Simulation summary

LDA run on HP3-SiS2, (110) facet, d_slab = 7.8 Å finished: electron affinity = 4.62 eV
r2SCAN run on tetragonal SrBaS3 (I4_1md) finished: calculated density = 3.853 g/cm³, average nearest-neighbor distance = 2.670 Å, a-axis length = 5.976 Å, cell length c = 15.50 Å, average distance d_avg from Ba to the 5 nearest atoms = 3.134 Å, average distance d_avg from Sr to the 5 nearest atoms = 3.067 Å
PBE run on rhombohedral Sn3Hf3N8 (R-3m) finished: heat of formation = -0.68 eV per atom
PBE run on hexagonal AuYGe (P6_3mc), (11-20) facet, d_slab = 9.0 Å (remark: doubtful) finished: DOS within ~0.2 eV of EF = 0.279 states/eV per atom
PBE run on AlBAs2 (R3m), (11-20) surface, 5.5 Å film finished: electron affinity = 3.85 eV
revPBE run on orthorhombic CaH2, neutral interstitial F, 24-atom simulation cell, Ca-rich chemical potentials (remark: doubtful) finished: formation enthalpy = -3.03 eV
r2SCAN run on rhombohedral HfZrCN (R3m) finished: DOS within ~0.4 eV of EF = 0.228 states/eV per atom
PBEsol run on orthorhombic AlGaInAs3 (Imm2) finished: aggregate compressional wave velocity VP = 4.769 km s⁻¹, transverse wave speed cT in a polycrystalline solid = 2.669 km s⁻¹, ΘD (elastic) = 304.5 K
PBEsol run on A-type Lu2O3, (0001) facet, d_slab = 11.4 Å finished: surface formation energy = 0.87 J/m2
HSE06 run on InGa2Al2As5 (Cm), (010) surface, 8.2 Å film finished: theoretical band gap = 1.78 eV
PBE run on Cr3Si-type Ta3Si (remark: doubtful) finished: DOS within ~0.4 eV of EF = 0.887 states/eV per atom
r2SCAN run on aurostibite (AuSb2), substitutional Zn impurity at the Au site, dopant: Zn, 25% finished: DOS within ~0.4 eV of EF = 0.357 states/eV per atom
PBE run on monoclinic ZrSiGeO6 (P2) finished: heat of formation = -2.48 eV per atom
PBE+D3(BJ) run on trigonal WTaS3Se (P3m1) finished: DOS within ~0.4 eV of EF = 0.350 states/eV per atom
PBEsol run on tetragonal Sn2AgLi2 (I4_1/amd), (001) facet, d_slab = 9.9 Å finished: average nearest-neighbor distance = 2.734 Å, film thickness (nucleus to nucleus) = 8.177 Å, smallest interatomic separation = 2.703 Å
PBEsol run on orthorhombic AlIn2P2Sb (Imm2), (010) facet, d_slab = 4.2 Å finished: theoretical band gap = 0.90 eV
PBE run on Ba3Al2Si2 (Immm), (010) surface, 5.0 Å film (remark: doubtful: it includes the strain energy of another functional's geometry) finished: surface formation energy = 0.73 J/m2
GFN1-xTB (tight binding) run on trigonal Ge5C (P3m1) finished: DOS within ~0.4 eV of EF = 0.147 states/eV per atom
PBE+D3(BJ) run on hexagonal WTaS4 (P-6m2), neutral S monovacancy (next to 3 Ta), calculated in a cell of 24 atoms (remark: doubtful) finished: DOS within ~0.4 eV of EF = 0.249 states/eV per atom
PBEsol run on orthorhombic Sn4PdNiAg10 (Fmm2) finished: mean atomic volume = 17.4 Å^3/atom
HSE06@PBE run on trigonal In4Se3S (P3m1), neutral Se monovacancy (site 2 of 3), calculated in a cell of 32 atoms finished: theoretical largest eigenvalue gap in the neighborhood of the Fermi level = 0.813 eV, theoretical highest occupied to lowest unoccupied eigenvalue gap = 0.813 eV
PBEsol run on monoclinic TiZrN2 (C2/m), (010) facet, d_slab = 4.7 Å finished: DOS within ~0.2 eV of EF = 0.515 states/eV per atom
PET-OMat-S (machine-learned potential) run on hexagonal SnMn3 (P6_3/mmc), (0001) facet, d_slab = 4.3 Å finished: surface formation energy = 1.20 J/m2
HSE06@PBE run on alpha-GeTe (R3m), (11-20) facet, d_slab = 4.2 Å finished: ionization potential = 4.83 eV